BLYP run on CaSb (space group P6₃/mmc, hexagonal) finished: ΔHf = -1.04 eV/atom
PET-OMat-S+D3(BJ) (machine-learned potential) run on GaBPSb (space group I212121) finished: ΔHf = 0.04 eV/atom
DFT (PBEsol) run on NaLuPoTe (space group R-3m, rhombohedral), superlattice with 2/2 periodicity finished: ΔHf = -1.09 eV/atom
WC run on CsRbH₂Se₂ (space group Pm, monoclinic) (remark: doubtful: it includes the strain energy of another functional's geometry) finished: ΔHf = -0.69 eV/atom
DFT (PBEsol) run on In2SMoO8 (space group Cmmm) finished: ΔHf = -1.38 eV/atom
rSCAN run on Ti₂Nb₂VN₅ (space group P3m1, trigonal) (remark: doubtful: it includes the strain energy of another functional's geometry) finished: ΔHf = -1.46 eV/atom
DFT (PBEsol) run on Cd6S5Se (space group P3m1) finished: ΔHf = -0.63 eV/atom
HSE06 hybrid DFT run on BeZnTe₂ (space group Pmn2₁, orthorhombic) (remark: doubtful: it includes the strain energy of another functional's geometry) finished: ΔHf = -0.53 eV/atom
LAK run on ScInN₂ (space group R3m, rhombohedral) (remark: doubtful: it includes the strain energy of another functional's geometry) finished: ΔHf = -0.98 eV/atom
HSE06 hybrid DFT run on Na5H4F (space group C2/m) (remark: doubtful: it includes the strain energy of another functional's geometry) finished: ΔHf = -0.74 eV/atom
OFR2 run on Au₇Ga (space group Fm-3m, cubic) (remark: doubtful: it includes the strain energy of another functional's geometry) finished: ΔHf = -0.02 eV/atom
BEEF-vdW run on CsAuZnTeSe (space group C2/m, monoclinic) finished: ΔHf = -0.71 eV/atom
DFT (PBEsol) run on MnIrCoGe (space group F-43m) finished: ΔHf = -0.21 eV/atom
r2SCAN meta-GGA run on HfZrB₄ (space group Immm, orthorhombic) finished: ΔHf = -1.07 eV/atom
SevenNet-0 (machine-learned potential) run on CdPb₃Ga₄O₁₀ (space group P1, triclinic) finished: ΔHf = -1.48 eV/atom
vdW-DF run on ZnIn2SnO6 (space group R-3) (remark: doubtful: it includes the strain energy of another functional's geometry) finished: ΔHf = -1.47 eV/atom
r2SCAN meta-GGA run on TiWNbC₃ (space group P3m1, trigonal) finished: ΔHf = -0.57 eV/atom
r2SCAN+SOC run on MoPtCu (space group P-6m2, hexagonal) finished: ΔHf = -0.12 eV/atom
DFT (PBEsol) run on Zn₂Sn₂S₃Se (space group Cm, monoclinic) finished: ΔHf = -0.50 eV/atom
HSE06 hybrid DFT run on Li₂MgH₄ (space group I4/mmm, tetragonal) finished: ΔHf = -0.21 eV/atom
rMS-RPBEl run on chalcopyrite AgAlSe₂ finished: ΔHf = -0.57 eV/atom
AM05 run on Ga₅N₂P₂As (space group R3m, rhombohedral) (remark: doubtful: it includes the strain energy of another functional's geometry) finished: ΔHf = -0.17 eV/atom
HSE06 hybrid DFT run on NaLi₂Ce₃S₆ (space group C2/m, monoclinic) finished: ΔHf = -2.21 eV/atom
r2SCAN meta-GGA run on Ir₂CuPtAl₄ (space group C222, orthorhombic) finished: ΔHf = -0.85 eV/atom
r2SCAN meta-GGA run on AuScS₂ (space group R-3m, rhombohedral) finished: ΔHf = -1.41 eV/atom
DFT (PBEsol) run on cubic antiperovskite Ba₃SnN finished: ΔHf = -0.60 eV/atom
r2SCAN meta-GGA run on CaCu₂Si (space group P6₃/mmc, hexagonal) finished: ΔHf = -0.34 eV/atom
PBEsol+D3(BJ) run on Mg₂Zn₂TeS₃ (space group Cm, monoclinic) (remark: doubtful: it includes the strain energy of another functional's geometry) finished: ΔHf = -0.96 eV/atom
PET-MAD-S 1.6 (machine-learned potential) run on CsTlCu2Br3Cl (space group P1) finished: ΔHf = -1.04 eV/atom
r2SCAN+rVV10 run on CaPbCdO₂Cl₂ (space group Cm, monoclinic) finished: ΔHf = -1.96 eV/atom
PET-OMat-S (machine-learned potential) run on Sc2IrCo (space group Fm-3m) finished: ΔHf = -0.72 eV/atom
r2SCAN+SOC run on SrLiSb (space group P-6m2, hexagonal) finished: ΔHf = -1.04 eV/atom